DFT results

We ran ωB97M-V//ωB97X-D3(BJ) on the gas-phase dissociative ionization e⁻ + Rh(MeCp) → Rh⁺ + MeCp + 2 e⁻ (remark: not checked against measurements; unsure, as CCSD(T) disagrees; an atom's spin-orbit lowering may be too small) and found that its thermodynamic threshold energy at 0 K is 10.30 eV.
We ran B2GP-PLYP-D3(BJ)//ωB97X-D3(BJ) on the gas-phase dissociative ionization e⁻ + Ru(CO)(PH3) → Ru(CO)⁺ + PH3 + 2 e⁻ (remark: not checked against measurements; a ground state's spin is unsure) and found that its thermodynamic threshold energy at 0 K is 9.06 eV.
When the gas-phase dissociative ionization e⁻ + WCp(CO)(NO) → WCp(CO)⁺ + NO + 2 e⁻ is calculated with ωB97M-V//ωB97X-D3(BJ) (remark: not checked against measurements; far from the other functionals; a ground state's spin is unsure), the thermodynamic threshold energy at 0 K is 10.07 eV.
When the gas-phase ion-pair dissociation e⁻ + MoOCl → MoO⁺ + Cl⁻ + e⁻ is calculated with PBE0-D3(BJ)//ωB97X-D3(BJ) (remark: not checked against measurements; a ground state's spin is unsure), the thermodynamic threshold energy at 0 K is 8.77 eV.
When the process AuBr2(g) + e⁻ → AuBr(g) + Br⁺(g) + 2e⁻ is calculated with PBE0-D3(BJ)//ωB97X-D3(BJ) (remark: not checked against measurements), the thermodynamic threshold energy at 0 K is 14.09 eV.
We ran B2GP-PLYP-D3(BJ)//ωB97X-D3(BJ) on the gas-phase dissociative ionization e⁻ + IrMe(CO)4 → IrMe(CO)3 + CO⁺ + 2 e⁻ (remark: not checked against measurements) and found that its thermodynamic threshold energy at 0 K is 15.00 eV.
When the NH2⁻ + Nb(NH2)3 fragmentation channel in DEA to gaseous Nb(NH2)4 is calculated with PBE0-D3(BJ)//ωB97X-D3(BJ) (remark: not checked against measurements), the thermodynamic threshold energy at 0 K is 3.33 eV.
When the NH2⁻ + TiCl fragmentation channel in DEA to gaseous TiCl(NH2) is calculated with CCSD(T)//ωB97X-D3(BJ) (remark: not checked against measurements), the thermodynamic threshold energy at 0 K is 3.48 eV.
We ran B2GP-PLYP-D3(BJ)//ωB97X-D3(BJ) on the gas-phase dissociative ionization e⁻ + AlH(NMe3) → Al(NMe3) + H⁺ + 2 e⁻ (remark: not checked against measurements) and found that its thermodynamic threshold energy at 0 K is 16.61 eV.
We ran ωB97M-V//ωB97X-D3(BJ) on the gas-phase dissociative electron attachment e⁻ + allyl → CH2=C=CH2 + H⁻ (parent molecule: allyl radical) (remark: not checked against measurements) and found that its thermodynamic threshold energy at 0 K is 1.61 eV.
When the Ag(N2)⁺ + Cl + 2e⁻ channel in electron ionization of gaseous AgCl(N2) is calculated with PBE0-D3(BJ)//ωB97X-D3(BJ) (remark: not checked against measurements), the thermodynamic threshold energy at 0 K is 10.65 eV.
When the gas-phase ion-pair dissociation e⁻ + CFCl2 → CCl2⁺ + F⁻ + e⁻ is calculated with r2SCAN-D4//ωB97X-D3(BJ) (remark: not checked against measurements), the thermodynamic threshold energy at 0 K is 10.01 eV.
We ran ωB97M-V//ωB97X-D3(BJ) on the gas-phase ion-pair dissociation e⁻ + RuI(CO)3 → Ru(CO)3⁺ + I⁻ + e⁻ (remark: not checked against measurements) and found that its thermodynamic threshold energy at 0 K is 6.81 eV.
When dissociative electron attachment to gas-phase Si(SiH3)F3 producing SiF3⁻ and SiH3 is calculated with r2SCAN-D4//ωB97X-D3(BJ) (remark: not checked against measurements), the thermodynamic threshold energy at 0 K is 1.12 eV.
We ran r2SCAN-D4//ωB97X-D3(BJ) on the gas-phase dissociative electron attachment e⁻ + SiCl3(NMe2) → SiCl2(NMe2) + Cl⁻ (remark: not checked against measurements) and found that its thermodynamic threshold energy at 0 K is 1.01 eV.
When the AlH⁺ + Cl + 2e⁻ channel in electron ionization of gaseous AlHCl is calculated with CCSD(T)//ωB97X-D3(BJ) (remark: not checked against measurements), the thermodynamic threshold energy at 0 K is 11.88 eV.
We ran B2GP-PLYP-D3(BJ)//ωB97X-D3(BJ) on the gas-phase dissociative ionization e⁻ + AlMe3(C2H4) → AlMe2(C2H4)⁺ + CH3 + 2 e⁻ (remark: not checked against measurements) and found that its thermodynamic threshold energy at 0 K is 8.84 eV.
We ran B2GP-PLYP-D3(BJ)//ωB97X-D3(BJ) on the reaction IrCl(CO)(g) + e⁻ → Ir(CO)⁻(g) + Cl(g) (remark: not checked against measurements; includes a large, rough spin-orbit shift) and found that its thermodynamic threshold energy at 0 K is 1.78 eV.
We ran ωB97M-V//ωB97X-D3(BJ) on the gas-phase EI fragmentation pathway W(CO)2(NH3) + e⁻ → [W(CO)2]⁺ + NH3 + 2e⁻ (remark: not checked against measurements; a ground state's spin is unsure) and found that its thermodynamic threshold energy at 0 K is 8.58 eV.
We ran ωB97M-V//ωB97X-D3(BJ) on the gas-phase dissociative ionization e⁻ + PCl2(OEt) → PCl2⁺ + OEt + 2 e⁻ (remark: not checked against measurements; a structure keeps a stray imaginary mode) and found that its thermodynamic threshold energy at 0 K is 12.24 eV.
When the gas-phase ion-pair formation e⁻ + TiCp2Me2 → TiCp2Me⁺ + CH3⁻ + e⁻ is calculated with ωB97M-V//ωB97X-D3(BJ) (remark: not checked against measurements), the thermodynamic threshold energy at 0 K is 7.97 eV.
When the gas-phase dissociative electron attachment e⁻ + InH3(OH2) → InH3⁻ + H2O is calculated with r2SCAN-D4//ωB97X-D3(BJ) (remark: not checked against measurements), the thermodynamic threshold energy at 0 K is -0.21 eV.
When the gas-phase dissociative electron attachment e⁻ + GaMe3(NHMe2) → GaMe2(NHMe2)⁻ (as loosely held pieces) + CH3 is calculated with r2SCAN-D4//ωB97X-D3(BJ) (remark: not checked against measurements), the thermodynamic threshold energy at 0 K is 2.64 eV.
When the process WO2S(g) + e⁻ → WO2(g) + S⁺(g) + 2e⁻ is calculated with B2GP-PLYP-D3(BJ)//ωB97X-D3(BJ) (remark: not checked against measurements), the thermodynamic threshold energy at 0 K is 14.91 eV.
When the GeI⁺ + O + 2e⁻ channel in electron ionization of gaseous GeOI is calculated with CCSD(T)//ωB97X-D3(BJ) (remark: not checked against measurements), the thermodynamic threshold energy at 0 K is 11.39 eV.
We ran r2SCAN-D4//ωB97X-D3(BJ) on the gas-phase EI fragmentation pathway As(NCO)3 + e⁻ → [As(NCO)2]⁺ + NCO + 2e⁻ (remark: not checked against measurements) and found that its thermodynamic threshold energy at 0 K is 11.24 eV.
When the gas-phase ion-pair formation e⁻ + ZrCl2(NMe2) → ZrCl2⁺ + NMe2⁻ + e⁻ is calculated with CCSD(T)//ωB97X-D3(BJ) (remark: not checked against measurements), the thermodynamic threshold energy at 0 K is 11.01 eV.
When the gas-phase ion-pair formation e⁻ + TeH(SMe) → TeH⁻ + SMe⁺ + e⁻ is calculated with ωB97M-V//ωB97X-D3(BJ) (remark: not checked against measurements), the thermodynamic threshold energy at 0 K is 9.23 eV.
We ran CCSD(T)//ωB97X-D3(BJ) on the gas-phase dissociative electron attachment e⁻ + GaMe2(NCO) → GaMe(NCO)⁻ + CH3 (remark: not checked against measurements) and found that its thermodynamic threshold energy at 0 K is 1.23 eV.
We ran B2GP-PLYP-D3(BJ)//ωB97X-D3(BJ) on the gas-phase dissociative electron attachment e⁻ + TMDSO → CH3SiH(O)CH3 + SiHMe2⁻ (parent molecule: 1,1,3,3-tetramethyldisiloxane) (remark: not checked against measurements) and found that its thermodynamic threshold energy at 0 K is 4.96 eV.
We ran r2SCAN-D4//ωB97X-D3(BJ) on the process Ge(O)H(g) + e⁻ → GeO(g) + H⁺(g) + 2e⁻ (remark: not checked against measurements) and found that its thermodynamic threshold energy at 0 K is 14.46 eV.
We ran r2SCAN-D4//ωB97X-D3(BJ) on the gas-phase dissociative ionization e⁻ + Co(EtCp)H → Co(EtCp)⁺ + H + 2 e⁻ (remark: not checked against measurements) and found that its thermodynamic threshold energy at 0 K is 9.51 eV.